Simulation summary

| crystal | theory | work of interfacial separation [J m-2] | minimum distance across the interface d_min [Å] | interface dipole potential [eV] |
|---|---|---|---|---|
| YN(100)/MgCN2(01-12) interface | r2SCAN+rVV10 | 0.477 | 2.71 | 0.170 |